compound	space group	method	result
NaSn(HPO4)F	Pnma	r2SCAN+rVV10 and r2SCAN	conduction-band Fröhlich electron–phonon coupling constant 6.03; αh 6.88; effective LO phonon energy ħω_LO 39 meV
Ge2SeS3	Cm	r2SCAN+rVV10 and r2SCAN	conduction-band Fröhlich electron–phonon coupling constant 0.642; binding energy of the electron polaron 27 meV; electron polaron mass 0.66 m_e; αh 1.15; Eb (hole polaron) 49 meV; m_pol (holes) 2.3 m_e
Y2Si3O3N4	P-421m	r²SCAN	conduction-band Fröhlich electron–phonon coupling constant 2.06; binding energy of the electron polaron 141 meV; electron polaron mass 1.1 m_e; αh 3.30; Eb (hole polaron) 229 meV; m_pol (holes) 3.7 m_e
caesium bromate	R3m	r²SCAN	conduction-band Fröhlich electron–phonon coupling constant 4.78; binding energy of the electron polaron 129 meV; electron polaron mass 3.7 m_e; αh 7.36; effective LO phonon energy ħω_LO 25 meV
dimagnesium silicate	Fd-3m	r²SCAN	conduction-band Fröhlich electron–phonon coupling constant 1.63; binding energy of the electron polaron 160 meV; electron polaron mass 0.55 m_e; effective LO phonon energy ħω_LO 96 meV
β-copper monoiodide	P-3m1	r2SCAN+rVV10 and r2SCAN	conduction-band Fröhlich electron–phonon coupling constant 0.806; binding energy of the electron polaron 11 meV; electron polaron mass 0.27 m_e; αh 2.03; Eb (hole polaron) 28 meV; m_pol (holes) 3.2 m_e
β-sodium lithium sulfate	-	r²SCAN	conduction-band Fröhlich electron–phonon coupling constant 3.87; binding energy of the electron polaron 205 meV; electron polaron mass 1.4 m_e; effective LO phonon energy ħω_LO 50 meV
palladium(II) diphosphate	C2/c	r²SCAN	conduction-band Fröhlich electron–phonon coupling constant 1.10; binding energy of the electron polaron 93 meV; electron polaron mass 1.6 m_e; αh 3.19; effective LO phonon energy ħω_LO 84 meV